First-principles data

In2GaAl2BAs6 (space group Cm) by DFT-HSE06 -> mixing enthalpy with respect to Cm Ga₃Al₂BAs₆ and Cm In₃Al₂BAs₆ -12.77 meV atom⁻¹